Simulation summary

Compound & Space group & System & Functional & Remark & Result \\
\hline
BaCoTe2O8 & C2/m & (100) surface, 8.4 Å film & HISS & - & computed E$_{gap}$ 3.2 eV \\
(100)-oriented trirutile Ta$_2$VO$_6$ surface & - & 9.5 Å film & DFT (PBEsol) & not the ground state & surface energy γ 1.3 J m⁻² \\
Ba$_3$NiSb$_2$O$_9$ & P$\bar{3}$m1 & antimony-site hafnium (Hf$_{\mathrm{Sb}}$), 1 in 4 & DFT (PBEsol) & doubtful: the moment doesn't fit the electron count, so bands are partly filled on this k-mesh & electronic DOS in a window of about ±0.4 eV centered on the Fermi energy 0.250 states/eV per atom; spin polarisation near the Fermi level -19.35 %; M$_{tot}$ per cell 3.276 Bohr magnetons; largest atomic spin magnetic moment 1.603 Bohr magnetons \\
La3AuAl3Si2 & P-62m & (10-10) surface, 6.2 Å film & HISS & doubtful: it includes the strain energy of another functional's geometry & surface energy γ 1.0 J m⁻² \\
ordered Mg$_{0.75}$Cd$_{0.25}$Se & P$\bar{4}$3m & - & DFT-LDA & - & hole effective mass m$_h$* harmonically averaged over directions 0.370 mₑ; mixing energy relative to CdSe and MgSe in the F$\bar{4}$3m structure 2.134 meV/atom \\
(010)-oriented ordered Mg$_{0.25}$Cd$_{0.5}$Zn$_{0.25}$O surface & C2/m & 7.9 Å film & r2SCAN meta-GGA & - & conduction band minimum below the vacuum level 4.6 eV \\
(100)-oriented BaMgBi$_2$ surface & P4/nmm & 4.7 Å film & HSE06 hybrid DFT & - & computed E$_{gap}$ 0.7 eV \\
wurtzite GaN & P63mc & Co substituting for Ga, 1 in 18 & SevenNet-l3i5 (machine-learned potential) & - & energy of substitution 3.3 eV \\
LiMn3Pt4Sn4 & P-43m & - & DFT (PBEsol) & - & net magnetic moment μ 0.9 μ_B/atom \\
(10$\bar{1}$0)-oriented MoNi$_3$ surface & P6$_3$/mmc & 13.0 Å film & DFT-LDA & - & electronic DOS in a window of about ±0.2 eV centered on the Fermi energy 0.974 states/eV per atom \\
CoPdNi$_2$Si$_4$ & Pm & - & DFT-LDA & doubtful: it includes the strain energy of another functional's geometry & ΔH$_f$ -0.6 eV/atom \\
(100)-oriented Mn$_2$Hg$_5$ surface & P4/mbm & 14.6 Å film & r2SCAN+rVV10 & - & electronic DOS in a window of about ±0.2 eV centered on the Fermi energy 0.435 states/eV per atom; spin polarisation near the Fermi level -28.21 %; largest atomic spin magnetic moment 4.304 Bohr magnetons \\